Q: What does PBEsol give for vanadium incorporated on the Ta sublattice (site 1 of 2) in 4Hb-tantalum disulfide (substituted fraction x = 1/12) (remark: doubtful)?
A: The total magnetic moment per cell is 1.668 Bohr magnetons.

Task: estimate the PBEsol result for B incorporated on the C sublattice (site 2 of 4) in sodium tricyanomethanide (NaC4N3) (space group P-1, #2) (3.12% B-doped).
Answer: total magnetic moment per cell 1 Bohr magnetons and largest atomic spin magnetic moment 0.161 Bohr magnetons

Q: What does rSCAN give for neutral interstitial H in copper vanadium selenide (Cu3VSe4) (space group P-43m, #215) (32-atom host supercell)?
A: The total magnetic moment per cell is 1 Bohr magnetons and the largest atomic spin magnetic moment is 0.931 Bohr magnetons.

Q: What does HSE06+D3(BJ) give for Al incorporated on the Si sublattice in S1 Si1 Te1 (space group P-1, #2) (substituted fraction x = 1/12) (remark: doubtful)?
A: The total magnetic moment per cell is 1 Bohr magnetons.

Q: What does r2SCAN+D3(BJ) give for a neutral H interstitial in AlNbO4 (space group C2/c) (24-atom cell)?
A: The total magnetic moment per cell is 1 Bohr magnetons.

Task: estimate the PBEsol+SOC result for Fe incorporated on the Hg sublattice in cinnabar mercury telluride (substituted fraction x = 1/12).
Answer: total magnetic moment per cell 3.986 Bohr magnetons, largest atomic spin magnetic moment 3.229 Bohr magnetons and highest atom-resolved orbital moment mL in absolute value 0.190 Bohr magnetons

Task: estimate the r²SCAN result for Cr incorporated on the Zn sublattice in zinc tantalate (ZnTa2O6) (space group P42/mnm, #136) (substituted fraction x = 1/4).
Answer: total magnetic moment per cell 3.973 Bohr magnetons and largest atomic spin magnetic moment 2.985 Bohr magnetons

Q: What does PBEsol give for Sr incorporated on the K sublattice (site 2 of 2) in potassium indium bismuth chloride (K2InBiCl6) (space group R3, #146) (substituted fraction x = 1/8) (remark: doubtful)?
A: The total magnetic moment per cell is 0.249 Bohr magnetons and the largest atomic spin magnetic moment is 0.058 Bohr magnetons.

Task: estimate the r2SCAN+rVV10 result for Cs incorporated on the Ba sublattice (site 2 of 4) in barium chromium nitride (Ba5CrN5) (space group C2/m, #12) (substituted fraction x = 1/20).
Answer: total magnetic moment per cell 1 Bohr magnetons and largest atomic spin magnetic moment 0.040 Bohr magnetons

Q: What does r2SCAN+D3(BJ) give for Se incorporated on the Br sublattice (site 2 of 2) in Br4 Cs5 H1 (space group Fmmm, #69) (substituted fraction x = 1/12) (remark: doubtful: the run may have ended in a false, metastable or unconverged electronic or spin state)?
A: The total magnetic moment per cell is 1 Bohr magnetons and the largest atomic spin magnetic moment is 0.654 Bohr magnetons.

Q: What does LDA give for O incorporated on the N sublattice (site 1 of 2) in Al4 N3 P1 (space group Cmc21, #36) (substituted fraction x = 1/18)?
A: The total magnetic moment per cell is 1 Bohr magnetons and the largest atomic spin magnetic moment is 0.207 Bohr magnetons.

Q: What does optB88-vdW give for Sb substituting for Pb in PbHfO3 (space group P21/m) (12.5% Sb) (remark: doubtful)?
A: The total magnetic moment per cell is 0.235 Bohr magnetons and the largest atomic spin magnetic moment is 0.020 Bohr magnetons.

Task: estimate the r²SCAN result for a neutral N interstitial in Mg14MnGa (space group P-6m2) (48-atom cell) (remark: doubtful).
Answer: total magnetic moment per cell 12.27 Bohr magnetons

Q: What does SOGGA11 give for a neutral native In interstitial in indium copper iron selenide (InCuFe2Se4) (space group I-42m, #121) (32-atom host supercell) (remark: doubtful)?
A: The total magnetic moment per cell is 0.330 Bohr magnetons and the largest atomic spin magnetic moment is 2.963 Bohr magnetons.

Q: What does WC give for Ge substituting for Ga in CuGa2AsS2 (space group I-4m2) (1 in 10) (remark: doubtful: the moment doesn't fit the electron count, so bands are partly filled on this k-mesh)?
A: The total magnetic moment per cell is 0.643 Bohr magnetons and the largest atomic spin magnetic moment is 0.127 Bohr magnetons.

Task: estimate the PBEsol+D3(BJ) result for P incorporated on the C sublattice (4-fold site) in Al6 C3 N2 (space group R-3m, #166) (substituted fraction x = 1/12) (remark: doubtful).
Answer: total magnetic moment per cell 0.003 Bohr magnetons and largest atomic spin magnetic moment 0.000 Bohr magnetons